silanol-terminated SiO<sub>2</sub>(101) in the α-cristobalite structure, α<sub>OH</sub> = 4.9 OH/nm² (single silanols only), reaction O-Hf(NEtMe)3* → O-HfH(NEtMe)2* + MeN=CHMe (β-hydride elimination; following O-H* + Hf(NEtMe)4 → O-Hf(NEtMe)3* + HNEtMe; the grafted Hf is bonded to one O and one OH of the surface), surface supercell of 1.63 nm²
functional: transition-state theory on r²SCAN+rVV10
remark: not checked against measurements; the products lie above the transition state; the saddle may be that of another motion
log10(k/s⁻¹) at 100 °C: -8.2
log10(k/s⁻¹) at 200 °C: -3.7
log10(k/s⁻¹) at 300 °C: -0.8
log10(k/s⁻¹) at 400 °C: 1.2

otherwise H-passivated Si(001)-2×1 surface, reaction Si3H8(g) → SiH(SiH3)2* + H* (dissociative adsorption) at the two atoms of one dimer (bare Si and bare Si), surface supercell of 2.36 nm²
functional: transition-state theory on HSE06-D3(BJ)//r²SCAN+rVV10
remark: r2SCAN+rVV10 missed its lab check on barriers
log10 of the rate constant in s⁻¹ from the adsorbed state at 800 °C: 11.7
log10 of the rate constant in s⁻¹ from the adsorbed state at 1000 °C: 12.0

clean Si(001)-2×1, with its top three layers of Ge, reaction Si2H6(g) → Si2H5* + H* (dissociative adsorption) at the two atoms of one dimer (bare Ge and bare Ge), 2.36 nm² cell
functional: transition-state theory on HSE06-D3(BJ)//r²SCAN+rVV10
remark: r2SCAN+rVV10 missed its lab check on barriers
log10 of the rate constant in s⁻¹ from the adsorbed state at 800 °C: 9.3
log10 of the rate constant in s⁻¹ from the adsorbed state at 1000 °C: 9.8